First-principles data

crystal & space group & case & theory & remark & result \\
\hline
monoclinic Zn2Ga2Al3 & No. 12 & - & r2SCAN & - & average DOS within approximately ±0.2 eV of the Fermi level 0.351 states/eV per atom \\
rhombohedral TiNb3C3(11-20) surface & No. 160 & 6.2 Å thin film & r2SCAN & - & average DOS within approximately ±0.2 eV of the Fermi level 0.614 states/eV per atom \\
monoclinic Y3Sc7 & No. 12 & - & HISS & - & average DOS within approximately ±0.2 eV of the Fermi level 1.470 states/eV per atom \\
CrPt5 & P4/mmm & - & MS1 & - & average DOS within approximately ±0.2 eV of the Fermi level 1.155 states/eV per atom; spin polarization near EF 8.58 %; max. atomic spin moment ms 1.189 μ_B \\
orthorhombic Ti4In(010) surface & No. 71 & 7.8 Å thin film & HSE06 & - & average DOS within approximately ±0.2 eV of the Fermi level 1.096 states/eV per atom \\
hexagonal FGT & No. 194 & ultrathin sheet, 2-layer slab & TM & - & average DOS within approximately ±0.2 eV of the Fermi level 0.509 states/eV per atom; spin polarization near EF 25.72 %; max. atomic spin moment ms 2.558 μ_B \\
rhombohedral Ti2In2N(10-11) surface & No. 166 & 8.1 Å thin film & PBEsol & - & average DOS within approximately ±0.2 eV of the Fermi level 0.725 states/eV per atom \\
platinum silicide & - & (101)-oriented film, approx. thickness 8 Å, Ni instead of the outermost Pt & r2SCAN & - & average DOS within approximately ±0.2 eV of the Fermi level 0.273 states/eV per atom \\
CaRhSb2 & P4/nmm & (100) surface, 4.3 Å film & r2SCAN & doubtful & average DOS within approximately ±0.2 eV of the Fermi level 0.850 states/eV per atom \\
tetragonal La4InTe3(100) surface & No. 139 & 12.8 Å thin film & BLYP & - & average DOS within approximately ±0.2 eV of the Fermi level 0.471 states/eV per atom \\
half-Heusler TiNiSb(110) surface & - & 8.3 Å thin film & HISS & - & average DOS within approximately ±0.2 eV of the Fermi level 0.334 states/eV per atom \\
LaPtBN & P4/nmm & - & PBEsol & - & average DOS within approximately ±0.2 eV of the Fermi level 0.309 states/eV per atom; G_Hill 87.17 GPa; isotropic Young's modulus in the Voigt–Reuss–Hill (VRH) scheme 226.0 GPa; second-order elastic constant C11 266.6 GPa; second-order elastic constant C12 166.3 GPa; second-order elastic constant C13 109.3 GPa \\